Calculated properties

Task: estimate the Meep, on r²SCAN+U with the gap of HSE06 result for WO2F in C2/c.
Answer: 365 nm extinction ratio as a wire-grid polarizer 4.2 dB and transmission of the wire grid at 365 nm 74 %

Q: What does Boltzmann equation in the hybrid HSE06 give for KNdO2 in R-3m?
A: The off-diagonal fraction κ_OD/κ_L at 300 K from phonon Boltzmann transport at the HSE06 level is 2.80 %, the max-to-min anisotropy ratio of the phonon thermal conductivity at 300 K from HSE06 BTE calculations is 2.65, the smallest principal value of the HSE06 BTE lattice thermal conductivity tensor at 300 K is 3.01 W/(m K), the mean relative phonon linewidth at 300 K (BTE, HSE06) is 2.61 % and the directionally averaged HSE06 κ_L at 300 K is 6.33 W/(m K).

Task: estimate the strained cells' stresses (r²SCAN+rVV10) result for Sn4TeS3 in Pm.
Answer: longitudinal elastic constant supplied to AMSET 58 GPa

Task: estimate the DFT-r2SCAN result for ScZr4Te8 in R-3m.
Answer: V/N 29.9 Å^3/atom

When ScTe (hexagonal, P63/mmc) is measured, the density is 5.65 g/cm³ (298 K).
Q: What does r²SCAN+rVV10 give for ScTe in Fm-3m?
A: The mass per unit volume is 5.68 g cm⁻³, the formation energy ΔE_cp relative to the most competing phases is 77 meV per atom, the cohesive energy E_c is 4.62 eV/atom and the total DOS at the Fermi energy is 0.73 per eV per atom.

Task: estimate the DFT-HSE06 result for RbLaCdTe3 in Cmcm.
Answer: calculated electronic band gap 2.38 eV

Task: estimate the DFT-r2SCAN result for LaO(O2) in Cmcm.
Answer: mass per unit volume 5.76 g cm⁻³, formation energy ΔE_cp relative to the most competing phases 59 meV per atom and cohesive energy E_c 5.42 eV/atom

Task: estimate the r²SCAN+rVV10 result for Li3Pd4Sb in I4/mmm.
Answer: G-modulus 30 GPa and E 83 GPa